First-principles data

triclinic C5H9NO6S [P-1], [001] axis strained uniaxially by -1.5% by HSE06+D3 -> longest H bond length in the first coordination shell 1.339 Å, mean lateral strain ε_lat 0.496 %